compound & system & theory & remark & segregation energy at the most favorable segregation site, referenced to the lowest-energy bulk Ru site (negative means segregation is favorable) [eV] \\
\hline
Ti solute at the (10-13)[1-210] STGB in hcp Ru & solute coverage 1.5 atoms/nm² & RPBE & the same calculation in r2SCAN missed its lab check & -0.41 \\